Computed values

zinc-blende GeSi (F-43m), Hf on Si's site, with the pure elements as reservoirs
functional: rev-vdW-DF2 with HSE06 band edges
remark: not checked against measurements
defect formation energy with E_F halfway between the VBM and CBM: 2.11 eV
preferred defect charge q with the electron chemical potential at mid-gap: 0.00 e

the second transition state in the aqueous cleavage of the Si-O bond of Si(OSi(OH)3)2F-OSi(OH)3 (a cluster model of SiO2) by H3PO4, 3 further explicit waters, etchant at 1 mol/L, associative path; at this point: Si-O breaks and H transfer
functional: ωB97M-V/SMD//B3LYP-D4
Wiberg bond index of the Si–O bond to the leaving group: 0.38
intrinsic atomic orbital (IAO) charge on the Si center: 1.95 e
intrinsic atomic orbital (IAO) charge of the departing oxygen: -0.93 e

carbon dangling bond (three silicon neighbors) with added fluorine near the interface between Al2O3 and the (0001) face of 4H-SiC, 1.1 Å from the Al2O3/4H-SiC(000-1) C-face interface (interface 2), on the 4H-SiC side
functional: DFT-r2SCAN
remark: one site in one model; the site was built around H, so may be tight; a lower structure may be missing; the passivant also bonds to other atoms; includes a wider rearrangement of the stack; not checked against measurements
binding energy (positive if bound) relative to interstitial F 4.8 Å into the 4H-SiC (Fermi level at mid-gap of 4H-SiC): 2.68 eV
binding energy (positive if bound) relative to interstitial F 4.8 Å into the 4H-SiC (Fermi level at the CBM of 4H-SiC): 0.08 eV

amorphous In-Ga-Zn-O (In:Ga:Zn = 4:1:1), Ga atom (with a share of the trapped electrons; neighbours O at 1.90, 1.92 and 1.97 Å; nearest metal Ga at 2.80 Å; 1.55 Å from the defect) at an O vacancy (charge 0; the missing O was bonded to 2 In and 2 Ga; nearest metals Ga at 1.5 Å, Ga at 1.7 Å, In at 2.3 Å, In at 2.4 Å and Ga at 3.4 Å)
functional: HSE06 on r2SCAN geometries
remark: such values missed their lab check; a learned potential made the glass; the structure isn't a minimum in HSE06
C_Q(⁷¹Ga): 16.2 MHz
electric field gradient asymmetry parameter: 0.43

isolated Rb⁰–Ta⁰ atom pair, lowest electronic state found, unrestricted calculation
functional: scalar-relativistic r2SCAN
net number of unpaired electrons at 2.4 Å: 4
net number of unpaired electrons at 2.6 Å: 4
net number of unpaired electrons at 2.8 Å: 4

Pca2₁ ZrO2 with 12.5% Y on cation sites, compensated by vacancies on 3.12% of O sites, zero pressure, one Zr28Y4O62 SQS
functional: r2SCAN+rVV10
remark: not checked against measurements; a more distorted form of the stress-free polar phase is lower
Hill-averaged bulk modulus: 207 GPa
Hill shear modulus, G_H: 91 GPa

reaction AlCpI2* → AlI2* + (Cp)* on Al-terminated Al3Ta(110)
functional: harmonic transition-state theory on RPBE//rev-vdW-DF2
log10(k_f/s⁻¹) at 200 °C: 8.2
log10(k_f/s⁻¹) at 300 °C: 8.9
log10(k_f/s⁻¹) at 400 °C: 9.5
300 °C reverse rate constant per site at unit coverages, log10(k/s⁻¹): 8.6
log10 of the reaction probability per incident gas molecule at 300 °C: -0.1

the reaction cyclo[CH(SiH3)CHCHCHCH]* → (Cp)* + SiH3* on Si-terminated C54-TiSi2(111)
functional: harmonic transition-state theory on rev-vdW-DF2
remark: this method missed its lab check on barriers
log10(k_f/s⁻¹) at 200 °C: 8.0
log10(k_f/s⁻¹) at 300 °C: 8.7
log10(k_f/s⁻¹) at 400 °C: 9.2
log10 of the reaction probability per incident gas molecule at 300 °C: -2.9

isolated N⁰–Fe⁰ atom pair, lowest electronic state found, unrestricted calculation
functional: scalar-relativistic Hartree-Fock
remark: unlike r2SCAN's
net number of unpaired electrons at 1.4 Å: 5

bare (0001)-oriented ruthenium surface, C atom (in C9H10O3Ru; bonded to 2 H and C, and to 3 Ru of the surface) of reacted tricarbonyl(2,3-dimethylbutadiene)ruthenium (split into C8H10O2Ru (on Ru) and CO (on Ru)), coverage 0.99 × 10¹⁴ cm⁻²
functional: r2SCAN ΔSCF on r2SCAN+rVV10 geometries
remark: not checked against measurements; other products may be lower
core-level C 1s binding-energy shift (relative to C bonded to 2 H, C and Ru in gaseous Ru(dmbd)(CO)3, after adding the adsorbate-free surface's work function): -0.11 eV
initial-state part of the C 1s shift (relative to C bonded to 2 H, C and Ru in gaseous Ru(dmbd)(CO)3, after adding the adsorbate-free surface's work function): 2.32 eV
final-state (screening) part of the C 1s shift (relative to C bonded to 2 H, C and Ru in gaseous Ru(dmbd)(CO)3, after adding the adsorbate-free surface's work function): -2.43 eV

a-Hf2Si2O5N2, reaction Si-N + H2O → Si-OH + H-N of one molecule with one Si-N bond, at one 1.69 Å bond picked as typical, with the attacked Si bonded to 3 O and 1 N, and the leaving N to 2 Si and 1 Hf at angles of 121° and 139° to the bond, before the molecule comes
functional: r2SCAN+rVV10
remark: a learned potential made the glass
Bader charge on Si at the site of attack: 3.21 e
Bader charge on the leaving N atom: -2.10 e

gaseous SnCpMe3, name: (cyclopentadienyl)trimethyltin
functional: ωB97M-V//ωB97X-D3(BJ)
remark: not checked against measurements
VIE: 7.94 eV
AIE: 7.44 eV
EA (adiabatic, to the rearranged anion): 0.03 eV
anion VDE (rearranged anion structure): 1.97 eV

amorphous InGaZnO4, O atom (bonded to 3 In and 1 Zn; 2.58 Å from the defect) at interstitial H (charge +1; as a hydroxyl; nearest metals Zn at 2.4 Å, In at 2.7 Å, In at 2.9 Å, Zn at 2.9 Å and In at 2.9 Å)
functional: DFT-r2SCAN
remark: such values missed their lab check; a learned potential made the glass; includes a lasting rearrangement of the glass
¹⁷O C_Q: 4.83 MHz
electric field gradient asymmetry parameter: 0.66

aqueous-phase deprotonation [Pb(NH3)(H2O)5]²⁺ → [Pb(NH3)(OH)(H2O)2]⁺ + H⁺ + 2 H2O
functional: LC-ωPBE-D3(BJ)/SMD//B3LYP-D4 with no outer waters and a literature proton hydration energy
remark: the same calculation in ωB97M-V/SMD missed its lab check; the method's mean absolute error on like measurements is 4.1 log units
acid dissociation exponent at 25 °C: 5.6

Si2ON2 (Cmc21), H on O's site
functional: DFT-r2SCAN
QTAIM charge of the H atom with the defect in the +1 charge state: -0.74 e
QTAIM charge of the H atom with the defect in the -1 charge state: -0.73 e

a-Al2O3 slab with 7.2 surface OH per nm², reaction [CH3S]* + MoO2Cl2 → Cl* + [CH3S]MoO2Cl at a full inhibitor layer of methanethiol (bound by MeSH + OH* → CH3S* + H2O; 4.5 per nm²), surface cell area 1.11 nm², p = 10 Pa
functional: transition-state theory on HSE06-D3(BJ)//r2SCAN+rVV10
remark: not checked against measurements; one patch of a glass that a learned potential made; the slab has a lower form; with estimated vibrations
log10 of the desorption rate constant of the gaseous product in s⁻¹ at 400 °C: 12.8

gas-phase reaction ReCp(CO)2(CNMe) → ReCp(CO)(CNMe) + CO, CNMe: methyl isocyanide
functional: PBE0-D3(BJ)
reactant Re-C distance to the leaving group: 1.898 Å
summed Wiberg-Mayer bond order to the departing ligand: 1.20
relaxed force constant of the cleaved bond, before cleavage: 406 N/m
Bader fragment charge of the leaving ligand before dissociation: -0.36 e
ΔE_elec for dissociation into unrelaxed fragments: 348 kJ/mol

the aqueous cleavage of the Si-O bond of Si(OSiH3)2Cl-OSiH3 (a cluster model of SiO2) by acid hydrolysis with H3O⁺, 3 further explicit waters, etchant at 1 mol/L, associative path
functional: ωB97M-V/C-PCM//B3LYP-D4
remark: this method missed its lab check; probably too high, as the hydronium must stay beside the bond
Gibbs free energy of the reactant complex relative to the separated reactants at 25 °C: 50.9 kJ/mol
activation free energy from the separated reactants to the first transition state (Si–O bond formation) at 25 °C: 86.2 kJ/mol
ΔG_IM relative to the sum of the isolated reactants (adduct intermediate, T = 25 °C): 87.5 kJ/mol
ΔG(separated reactants → TS2) for Si–O bond cleavage with 2 transfers of H at 25 °C: 119.8 kJ/mol
Gibbs free energy of the product complex relative to the separated reactants at 25 °C: 69.1 kJ/mol

cubic boron monoarsenide (No. 216), selenium-for-arsenic substitution, 1×10²⁰ cm⁻³ of defects in the +1 charge state, neglecting phonon-carrier scattering
functional: r2SCAN + T-matrix and Boltzmann transport
remark: this method missed its lab check on dopants that give free carriers
average phonon-defect scattering rate at 1.5 THz due to the mass difference only: 0.00069 ns⁻¹
average phonon-defect scattering rate at 2 THz due to the mass difference only: 0.0024 ns⁻¹
average phonon-defect scattering rate at 3 THz due to the mass difference only: 0.016 ns⁻¹
average phonon-defect scattering rate at 4 THz due to the mass difference only: 0.095 ns⁻¹
average phonon-defect scattering rate at 6 THz due to the mass difference only: 0.60 ns⁻¹
average phonon-defect scattering rate at 8 THz due to the mass difference only: 0.73 ns⁻¹

gas-phase dissociation SnCl4(NCMe)⁺ → SnCl3(NCMe)⁺ + Cl, NCMe: acetonitrile
functional: ωB97M-V//ωB97X-D3(BJ)
remark: not checked against measurements
reaction energy for dissociation at 0 K: 0.38 eV

clean anatase TiO2(101), etch step CH3Cl(g) → CH3 (on 1 O) + Cl (on 1 Ti) (CH3Cl breaking its C-Cl bond), 1.16 nm^2 surface supercell
functional: transition-state theory on r2SCAN+rVV10
remark: not checked against measurements
log10 of the rate of passing over the activation barrier in s⁻¹ per available site, gas reactant at 1 Torr, 25 °C: -14.8
log10 of the rate of passing over the activation barrier in s⁻¹ per available site, gas reactant at 1 Torr, 250 °C: -7.8
log10 of the rate of passing over the activation barrier in s⁻¹ per available site, gas reactant at 1 Torr, 600 °C: -3.8
log10 of the surface reaction rate constant in s⁻¹ at 25 °C, from the adsorbed state: -13.8
log10 of the surface reaction rate constant in s⁻¹ at 250 °C, from the adsorbed state: -2.8
log10 of the surface reaction rate constant in s⁻¹ at 600 °C, from the adsorbed state: 3.1

aqueous Si–O hydrolysis (cluster: Si(OH)F2-OSi(OH)3, model for: SiO2, reagent: H2O, assisting species: H3PO4), extra explicit waters: 3, etchant: 1 M, mechanism: associative
functional: ωB97M-V/SMD//B3LYP-D4
remark: this method missed its lab check
Gibbs free energy of the reactant complex relative to the separated reactants at 25 °C: 8.1 kJ/mol
activation free energy from the separated reactants to the first transition state (Si–O bond formation) at 25 °C: 31.2 kJ/mol
relative free energy ΔG of the adduct IM1 at 25 °C (separated reactants taken as zero): 17.3 kJ/mol
G(TS2) − G(separated reactants) for H transfer at 25 °C: 29.7 kJ/mol
G(INT2, adduct) − G(separated reactants) at 25 °C: 29.5 kJ/mol
free energy of adduct intermediate IM3 with respect to the isolated reactants at 25 °C: 49.0 kJ/mol

[SbOCl(OH)4]2− in water, geometry: octahedral, multiplicity: 1
functional: ωB97M-V/SMD//B3LYP-D4 with 12 explicit outer waters
total IAO charge on the outer water molecules: -0.59 e

gaseous SbHBr, name: bromohydridoantimony
functional: binary-encounter-Bethe (BEB) theory on Hartree-Fock orbitals with an ωB97M-V threshold
remark: not checked against measurements
Maxwellian-averaged ionization rate coefficient at an electron temperature of 2 eV: 5.2e-16 m³/s
Maxwellian-averaged ionization rate coefficient at an electron temperature of 3 eV: 3.5e-15 m³/s
Maxwellian-averaged ionization rate coefficient at an electron temperature of 5 eV: 1.9e-14 m³/s
Maxwellian-averaged ionization rate coefficient at an electron temperature of 10 eV: 8.3e-14 m³/s